DFT results

C4H14Br4N2Pb (P-1) by r2SCAN+rVV10 => conduction-band mass along the layers 0.34 mₑ, m*_DOS (electrons) 1.4 mₑ, effective density of states in the conduction band at 300 K 4e+19 cm⁻³, ΔE to next CB 0.15 eV, mh 0.59 mₑ, hole eff. mass (in-plane) 0.48 mₑ
YSrBr₅ (P2₁/m) by r2SCAN+rVV10 => conduction-band mass along the layers 9.2 mₑ, m*_DOS (electrons) 8.6 mₑ, effective density of states in the conduction band at 300 K 6.3e+20 cm⁻³, ΔE to next CB 0.01 eV, mh 3.2 mₑ, hole eff. mass (in-plane) 9.0 mₑ
C12H32Er2O22 (P-1) by r2SCAN+rVV10 => conduction-band mass along the layers 4.0 mₑ, m*_DOS (electrons) 4.2 mₑ, effective density of states in the conduction band at 300 K 2.2e+20 cm⁻³, ΔE to next CB 0.00 eV, mh 6.7 mₑ, hole eff. mass (in-plane) 5.4 mₑ
LuSCl (Pmmn) by r2SCAN+rVV10 => conduction-band mass along the layers 0.67 mₑ, m*_DOS (electrons) 0.88 mₑ, effective density of states in the conduction band at 300 K 2.1e+19 cm⁻³, ΔE to next CB 0.08 eV, mh 0.85 mₑ, hole eff. mass (in-plane) 0.57 mₑ
BaH2I (Fmmm) by r2SCAN+rVV10 => conduction-band mass along the layers 0.43 mₑ, m*_DOS (electrons) 0.95 mₑ, effective density of states in the conduction band at 300 K 2.3e+19 cm⁻³, ΔE to next CB 0.90 eV, mh 1.0 mₑ, hole eff. mass (in-plane) 3.0 mₑ
Sn₅O₆ (P2₁/c) by r2SCAN+rVV10 => conduction-band mass along the layers 0.48 mₑ, m*_DOS (electrons) 1.2 mₑ, effective density of states in the conduction band at 300 K 3.2e+19 cm⁻³, ΔE to next CB 0.06 eV, mh 0.81 mₑ, hole eff. mass (in-plane) 1.1 mₑ
C₂₀H₁₆Cd₂N₁₀O₁₆ (P1̄) by r2SCAN+rVV10 => conduction-band mass along the layers 18 mₑ, m*_DOS (electrons) 14 mₑ, effective density of states in the conduction band at 300 K 1.3e+21 cm⁻³, ΔE to next CB 0.01 eV, mh 27 mₑ, hole eff. mass (in-plane) 20 mₑ
C₄H₂N₅NaO (P2₁/c) by r2SCAN+rVV10 => conduction-band mass along the layers 6.4 mₑ, m*_DOS (electrons) 8.3 mₑ, effective density of states in the conduction band at 300 K 6e+20 cm⁻³, ΔE to next CB 0.00 eV, mh 44 mₑ, hole eff. mass (in-plane) 32 mₑ
ZrSe₃ (P2₁/m) by r2SCAN+rVV10 => conduction-band mass along the layers 0.28 mₑ, m*_DOS (electrons) 1.5 mₑ, effective density of states in the conduction band at 300 K 4.7e+19 cm⁻³, ΔE to next CB 0.18 eV, mh 0.62 mₑ, hole eff. mass (in-plane) 0.45 mₑ
SnTe₂Se₆ (C2/m) by r2SCAN+rVV10 => conduction-band mass along the layers 0.21 mₑ, m*_DOS (electrons) 0.26 mₑ, effective density of states in the conduction band at 300 K 3.3e+18 cm⁻³, ΔE to next CB 0.83 eV, mh 0.69 mₑ, hole eff. mass (in-plane) 0.54 mₑ
TiZrS₄ (C2/m) by r2SCAN+rVV10 => conduction-band mass along the layers 0.58 mₑ, m*_DOS (electrons) 1.9 mₑ, effective density of states in the conduction band at 300 K 6.6e+19 cm⁻³, ΔE to next CB 0.22 eV, mh 0.68 mₑ, hole eff. mass (in-plane) 2.3 mₑ
PtN₂O₆ (P2₁/c) by r2SCAN+rVV10 => conduction-band mass along the layers 2.7 mₑ, m*_DOS (electrons) 2.2 mₑ, effective density of states in the conduction band at 300 K 8.3e+19 cm⁻³, ΔE to next CB 0.07 eV, mh 4.2 mₑ, hole eff. mass (in-plane) 3.2 mₑ